First-principles data

Compound, Symmetry, Case, Method, Remark, Maximum zone-center phonon frequency (no LO-TO splitting) [cm^-1]
KNCO, R3m, -, PBEsol, without LO-TO splitting, 2232
LuRhIn5, P4/mmm, -, r2SCAN, without LO-TO splitting, 192
SrCaTiO4, "Cmcm, No. 63", -, rigid-ion Morse (force field), without LO-TO splitting, 886
ordered GaAs0.2Sb0.8, "I-4, No. 82", -, SevenNet-0+D3(BJ) (machine-learned potential), without LO-TO splitting, 200
AuBGeS4, "I-4, No. 82", -, r2SCAN, without LO-TO splitting, 636
Ti5Pt4Al, P4/mmm, -, HSE06, without LO-TO splitting, 328
Ba2SnGeO6, "P4/mmm, No. 123", -, SevenNet-l3i5 (machine-learned potential), without LO-TO splitting, 639
VFeGaC, "P-3m1, No. 164", -, r2SCAN, without LO-TO splitting, 711
CaMg5As4, "P-3m1, No. 164", -, PET-MAD-S 1.6 (machine-learned potential), without LO-TO splitting, 289
FeNi8Cu2, C2/m, -, MACE-MPA-0 (machine-learned potential), without LO-TO splitting, 247
Ti2CrAg, P4/mmm, -, PBEsol, without LO-TO splitting, 287
gamma-TiAl, "P4/mmm, No. 123", -, PBEsol, without LO-TO splitting, 312
Cd2LaPt, "Cmcm, No. 63", -, PBEsol, without LO-TO splitting, 146
MnWB, P4/mbm, -, r2SCAN, doubtful; without LO-TO splitting, 596
SnV2O6, "C2/c, No. 15", -, PET-OMat-S (machine-learned potential), without LO-TO splitting, 829
NaC9H7O7, "P-1, No. 2", -1% uniaxial strain along [001], PBEsol, without LO-TO splitting, 3357
La4Pt3Zn, "Pmm2, No. 25", -, PET-OMat-S (machine-learned potential), without LO-TO splitting, 152
IrCu2Al4, "Cmmm, No. 65", -, HSE06, without LO-TO splitting, 386
Ce2FeO4, "I4/mmm, No. 139", -, SevenNet-l3i5 (machine-learned potential), doubtful: it relaxed to a cell whose proportions differ from the given one's by over 8%; without LO-TO splitting, 574
ScCu2GeP, "I4mm, No. 107", -, PET-OMat-S (machine-learned potential), without LO-TO splitting, 376
Hf2Ga3Si, Fddd, -, SevenNet-0 (machine-learned potential), without LO-TO splitting, 216
Ni2Se3, "R-3m, No. 166", -, rVV10, without LO-TO splitting, 224
Co3Pd5, P4/mmm, -, PET-OMat-S (machine-learned potential), without LO-TO splitting, 230
NbTa2Fe3, "P4/mmm, No. 123", -, PBEsol, without LO-TO splitting, 222
FePtAuCu, "I-4m2, No. 119", -, EAM (force field), without LO-TO splitting, 220
Sr2Ti2Sb2OF2, "I4/mmm, No. 139", +1.5% biaxial strain in the (001) plane, r2SCAN, without LO-TO splitting, 411
MoIrCo3Ni3, "P-4m2, No. 115", -, MACE-MPA-0 (machine-learned potential), without LO-TO splitting, 211
UNi4Al, "F-43m, No. 216", +1% biaxial strain in the (001) plane, MACE-MPA-0 (machine-learned potential), without LO-TO splitting, 331
RuPtAl2, "P4/mmm, No. 123", -, vdW-DF, without LO-TO splitting, 304
Cd3SeTe2, I4/mmm, -, WC, without LO-TO splitting, 136
MgGeS3, Pnma, -, MACE-MPA-0 (machine-learned potential), without LO-TO splitting, 296
AuInS2, Pna21, -, PET-OMat-S (machine-learned potential), without LO-TO splitting, 350